{"compound": "GaN:Be (layered hexagonal, planarity enforced, Be = 18.8% of cations, compensating V_N = 6.25% of N sites)", "system": "fully relaxed, single Ga39Be9N45 SQS", "method": "DFT-r2SCAN", "remark": "not checked against measurements", "unit-cell parameter a [Å]": 3.275, "c-axis length [Å]": 4.589}
{"compound": "polar orthorhombic (Pca21) Hf0.5Zr0.5O2 with Ga on 12.5% of the cation sites and compensating vacancies on 3.12% of the O sites", "system": "(111) film at +2% biaxial strain, one quasi-random Hf14Zr14Ga4O62 cell", "method": "DFT-r2SCAN", "remark": "not checked against measurements; the polar phase is strongly distorted", "unit-cell parameter a [Å]": 5.299, "b-axis lattice constant [Å]": 5.048, "c-axis length [Å]": 5.133}
{"compound": "AlN (wurtzite), Si content 6.25% of cation sites, compensating cation vacancies 2.08% of cation sites", "system": "(0001) film, equibiaxial strain -3%, one SQS realization, cell contents Al44Si3N48", "method": "DFT-r2SCAN", "remark": "not checked against measurements", "unit-cell parameter a [Å]": 3.005, "c-axis length [Å]": 5.048}
{"compound": "(Mg, V)-codoped w-AlN with Mg on 8.33% and V on 4.17% of cation sites", "system": "fully relaxed, single Al42Mg4V2N48 SQS", "method": "DFT-HSE06", "remark": "not checked against measurements", "unit-cell parameter a [Å]": 3.129, "c-axis length [Å]": 4.985}
{"compound": "Na2HgPb", "space_group": "Cmcm", "system": "a > b > c setting", "method": "DFT-r2SCAN", "a-axis lattice constant [Å]": 9.645, "cell length b [Å]": 7.896, "unit cell dimension c [Å]": 6.055}
{"compound": "perovskite SrTiO3/CaZrO3 (001) superlattice", "system": "1 and 1 cation planes in turn, stress-free, space group Pc, pseudocubic axes a ≤ b", "method": "DFT-PBEsol", "remark": "not checked against measurements", "cell parameter a [Å]": 3.964, "b-axis length [Å]": 3.964, "cell length c [Å]": 3.946, "V/Z [Å3]": 62.00, "average bond angle at the anions bridging octahedra [deg]": 154.6, "largest absolute difference between a cell angle and 90° [deg]": 0.7}
{"compound": "rutile TiO2 with 2 Al_Ti and 1 V_O per 16-f.u. cell", "system": "(101) film with 50% of its lattice mismatch to IrO2 taken up as strain, most stable arrangement identified, space group P1, axes as in ideal rutile", "method": "DFT-PBEsol", "remark": "not checked against measurements; the rutile cell can't hold a distortion that may lower it; functionals give different space groups; for one orientation of the dopants", "cell parameter a [Å]": 4.603, "b-axis length [Å]": 4.526, "cell length c [Å]": 2.938, "V/Z [Å3]": 30.60, "largest absolute difference between a cell angle and 90° [deg]": 1.1}
{"compound": "layered hexagonal (held flat) GaN with Zr on 6.25% of the cation sites and compensating vacancies on 2.08% of the cation sites", "system": "stress-free, one quasi-random Ga44Zr3N48 cell", "method": "DFT (LDA)", "remark": "not checked against measurements", "unit-cell parameter a [Å]": 3.301, "c-axis length [Å]": 4.700}